First-principles data

Task: estimate the PBE result for the (100) facet of TaVO5 in #31 (5.6 Å slab).
Answer: mean nearest-neighbor separation 1.765 Å, height difference between the highest and lowest nuclei in the film 4.947 Å and smallest interatomic separation 1.603 Å

Task: estimate the PBE result for the (110) facet of α-tantalum (4.7 Å slab).
Answer: mean nearest-neighbor separation 2.709 Å, height difference between the highest and lowest nuclei in the film 2.140 Å and smallest interatomic separation 2.709 Å

Task: estimate the PBEsol result for the (11-20) facet of SnGe2Se3 in #156 (6.0 Å slab).
Answer: mean nearest-neighbor separation 2.529 Å, height difference between the highest and lowest nuclei in the film 4.064 Å and smallest interatomic separation 2.347 Å

Q: What does PBE give for the (11-20) surface of TaSiC2 in P3m1 (4.8 Å film)?
A: The mean nearest-neighbor separation is 1.898 Å, the height difference between the highest and lowest nuclei in the film is 3.367 Å and the smallest interatomic separation is 1.817 Å.

Q: What does PBE give for the (11-20) surface of Al2GaP2As in P3m1 (5.9 Å film)?
A: The mean nearest-neighbor separation is 2.376 Å, the height difference between the highest and lowest nuclei in the film is 4.592 Å and the smallest interatomic separation is 2.332 Å.

Q: What does PBE give for the (110) facet of RuFe2Ni in #123 (8.4 Å slab)?
A: The mean nearest-neighbor separation is 2.463 Å, the height difference between the highest and lowest nuclei in the film is 6.561 Å and the smallest interatomic separation is 2.436 Å.

Q: What does PBEsol give for the (010) facet of In2GaN2As in #44 (7.5 Å slab)?
A: The mean nearest-neighbor separation is 2.124 Å, the height difference between the highest and lowest nuclei in the film is 5.804 Å and the smallest interatomic separation is 1.919 Å.

Task: estimate the PBE+D3(BJ) result for a two-dimensional (2D) nanosheet of 3R-tungsten disulfide in #160 (2L).
Answer: mean nearest-neighbor separation 2.409 Å, thickness excluding van der Waals radii 9.220 Å and mean interlayer distance 6.068 Å

Q: What does PBE+D3(BJ) give for a sheet of Hf2PS2Cl in Pm (4 layers)?
A: The mean nearest-neighbor separation is 2.532 Å, the thickness excluding van der Waals radii is 20.26 Å and the mean interlayer distance is 5.750 Å.

Task: estimate the PBEsol result for the (100) surface of PbCd2S3 in Imm2 (8.4 Å film).
Answer: mean nearest-neighbor separation 2.530 Å, height difference between the highest and lowest nuclei in the film 6.748 Å and smallest interatomic separation 2.475 Å

Task: estimate the PBEsol result for the (100) facet of rutile-type zirconia in #136 (9.7 Å slab).
Answer: mean nearest-neighbor separation 1.999 Å, height difference between the highest and lowest nuclei in the film 9.209 Å and smallest interatomic separation 1.976 Å

Task: estimate the PBEsol result for the (110) surface of B2 FeRh in Pm-3m (4.2 Å film).
Answer: mean nearest-neighbor separation 2.500 Å, height difference between the highest and lowest nuclei in the film 2.119 Å and smallest interatomic separation 2.500 Å

Q: What does r2SCAN give for the (0001) surface of ilmenite-type ZnTiO3 in R-3 (4.6 Å film)?
A: The mean nearest-neighbor separation is 1.880 Å, the height difference between the highest and lowest nuclei in the film is 2.927 Å and the smallest interatomic separation is 1.873 Å.

Task: estimate the PBEsol result for the (11-20) facet of Al5AsSb4 in #160 (4.3 Å slab).
Answer: mean nearest-neighbor separation 2.560 Å, height difference between the highest and lowest nuclei in the film 2.847 Å and smallest interatomic separation 2.406 Å

Task: estimate the rev-vdW-DF2 result for a two-dimensional (2D) nanosheet of GeBi2Te4 in #166 (2L).
Answer: mean nearest-neighbor separation 3.037 Å, thickness excluding van der Waals radii 25.00 Å and mean interlayer distance 13.97 Å

Q: What does PBEsol give for the (100) facet of anti-K2NiF4-type Ca4Bi2O (9.4 Å slab)?
A: The mean nearest-neighbor separation is 2.669 Å, the height difference between the highest and lowest nuclei in the film is 7.707 Å and the smallest interatomic separation is 2.316 Å.

Task: estimate the rev-vdW-DF2 result for a two-dimensional (2D) nanosheet of alpha-germanium monosulfide (thickness 1 layer).
Answer: mean nearest-neighbor separation 2.417 Å, thickness excluding van der Waals radii 2.600 Å, unit-cell edge length a 3.662 Å and b 4.352 Å

Q: What does r2SCAN give for the (010) surface of HfCoNiSi2 in C2/m (7.4 Å film)?
A: The mean nearest-neighbor separation is 2.314 Å, the height difference between the highest and lowest nuclei in the film is 5.951 Å and the smallest interatomic separation is 2.173 Å.

Task: estimate the PBEsol result for the (110) facet of SnSi2 in #139 (7.1 Å slab).
Answer: mean nearest-neighbor separation 2.618 Å, height difference between the highest and lowest nuclei in the film 4.732 Å and smallest interatomic separation 2.449 Å

Task: estimate the PBE result for the (10-10) facet of HfZrC2 in #166 (3.8 Å slab).
Answer: mean nearest-neighbor separation 2.173 Å, height difference between the highest and lowest nuclei in the film 2.326 Å and smallest interatomic separation 2.146 Å

Q: What does PBEsol give for the (100) facet of Al3P2As in #44 (7.8 Å slab)?
A: The mean nearest-neighbor separation is 2.357 Å, the height difference between the highest and lowest nuclei in the film is 6.497 Å and the smallest interatomic separation is 2.330 Å.

Q: What does PBEsol give for the (11-20) surface of α-Ta2C in P-3m1 (7.7 Å film)?
A: The mean nearest-neighbor separation is 2.120 Å, the height difference between the highest and lowest nuclei in the film is 6.081 Å and the smallest interatomic separation is 2.093 Å.

Q: What does PBEsol give for a sheet of Pb6SnGeI16?
A: The mean nearest-neighbor separation is 3.142 Å, the thickness excluding van der Waals radii is 3.768 Å, the unit-cell edge length a is 8.967 Å, the b is 31.10 Å, the average distance between Sn and its 6 nearest neighbours is 3.172 Å and the average distance between Ge and its 6 nearest neighbours is 3.006 Å.

Task: estimate the PBEsol result for the (001) surface of MoSi2-type Au2Al in I4/mmm (4.4 Å film).
Answer: mean nearest-neighbor separation 2.735 Å, height difference between the highest and lowest nuclei in the film 2.798 Å and smallest interatomic separation 2.735 Å